crystal & symmetry & system & functional & remark & result \\
\hline
Hf₃TaAs & Pm3̄m & - & r2SCAN & without LO-TO splitting & ω_max(Γ) 382 1/cm \\
Ta₂VFeCo₂ & C2/m & - & HSE06 & - & V/N 12.8 Å3/atom \\
Sr₂AlSbO₆ & I4/m & - & PBEsol & - & density 5.957 g cm⁻³; mean nearest-neighbour distance 2.061 Å; length of lattice vector a 5.473 Å; unit-cell parameter c 7.817 Å; average distance from the Sb site to its 6 nearest neighbors 1.981 Å \\
SrZrCu₂Zn₂ & P3̄m1 & - & r2SCAN & doubtful & free-carrier plasma energy in the c direction 1.936 eV; ρλ figure of merit for c-axis transport 50.64 10⁻¹⁶ Ω m² \\
Sr₂CdP₂ & Cmc2₁ & - & MS0 & - & hole effective mass (harmonic mean over directions) 0.402 m0 \\
InGa₂NAs₂ & Imm2 & [100], [001] shear strain component = +3.38% & HSE06 & - & E_strain 4.050 meV per atom; shear stress 1.919 GPa \\
CsVOBrCl₃ & P1 & -1% (100) biaxial strain & r2SCAN+D3(BJ) & doubtful & mean high-frequency relative permittivity 3.315; orientationally averaged refractive index in the long-wavelength limit 1.821 \\
Au2HgGeS2Te2 & C2 & - & MACE-MPA-0 (machine-learned potential) & doubtful: it relaxed to a cell whose proportions differ from the given one's by over 8% & V/N 29.7 Å3/atom \\